- Au4Cu3 in I4/mmm: DFT-HSE06 (remark: doubtful: it relaxed to a cell whose proportions differ from the given one's by over 8%) D(E) averaged from about 0.2 eV below to about 0.2 eV above EF 0.222 states/eV per atom
- 1T'-TaTe₂ in No. 12, (100) in-plane biaxial strain of -1.5%: r2SCAN+D3(BJ) maximum distance from Ta to its first-shell neighbors 2.907 Å, strain along the (100) plane normal 1.488 %
- CaAg₄P₂ in No. 65: DFT-r2SCAN formation energy from the elements -0.3 eV per atom
- Li₂Pb₂Se₃ in No. 12: PET-MAD-S 1.6 (machine-learned potential) average volume per atom 26 Å³ per atom
- ZrS₂I₂ in No. 2, (001) in-plane biaxial strain of +1%: r2SCAN+D3(BJ) average volume per atom 31 Å³ per atom
- HfCoNiSi₃ in No. 160, (0001) in-plane biaxial strain of +0.5%: DFT-r2SCAN theoretical bandgap energy 0.0 eV
- CaAuBi in No. 194, external pressure of 8 GPa: r2SCAN+D3(BJ)-ATM theoretical bandgap energy 0.0 eV
- Kr in No. 194: rev-vdW-DF2 (remark: doubtful: two programs disagree under rev-vdW-DF2) average volume per atom 46 Å³ per atom
- KBa2BiO5 in Immm, -0.5% biaxial strain in the (010) plane: DFT (LDA) electron effective mass m* 0.62 mₑ
- GdO2 in Fm-3m: DFT-HSE06 net spin moment 2.0 Bohr magnetons per atom
- Na2SiSe3 in Cmc21: SevenNet-0 (machine-learned potential) (remark: without LO-TO splitting) ω_max(Γ) 439 cm⁻¹
- W₆PtRh in No. 123: vdW-DF3-opt1 D(E) averaged from about 0.2 eV below to about 0.2 eV above EF 0.909 states/eV per atom
- CH₄N₂Se in No. 26: r2SCAN+D3(BJ) average volume per atom 12 Å³ per atom
- TlGaF₆ in No. 148, constrained to the InGaF₆ lattice: DD-r2SCANH theoretical bandgap energy 7.3 eV
- CH₃Cl₃Sn in No. 62, external pressure of 2 GPa: r2SCAN+D3(BJ) electron effective mass m* 0.70 mₑ
- y-Y₂Si₂O₇, (010) in-plane biaxial strain of -1%: DFT-r2SCAN theoretical Eg (direct) 6.139 eV